Simulation summary

* YGaAl2N4(010) surface [C2/m], 6.1 Å thick: GGA-PBEsol theoretical smallest direct gap 1.023 eV
* vacancy-ordered double perovskite rubidium hexachlorotellurate: GGA-PBEsol theoretical smallest direct gap 2.779 eV
* PbCdS2(100) surface [Pmn21], 5.8 Å thick: DFT-LDA ionization energy 5.25 eV
* Cd2HgS2Te(11-20) surface [P3m1], 6.4 Å thick: HSE03 theoretical smallest direct gap 1.952 eV
* Fe2SiP(010) surface [Pmc21], 5.9 Å thick: GGA-PBE (remark: doubtful) work function 3.94 eV
* chalcopyrite CuInSe2 [I-42d], (110) surface, 6.1 Å film: GGA-PBEsol mean distance to the nearest neighbour 2.405 Å, distance between the film's outermost nuclei 4.508 Å, shortest distance between two atoms 2.328 Å
* Ba2ZrPbO6 [P4/mmm]: GGA-PBEsol volume 15.2 Å³/atom
* TiSiC2 [P3m1]: PET-OMAD-S+D3(BJ) (machine-learned potential) lowest optical phonon at the zone centre (negative if imaginary) 95.46 cm⁻¹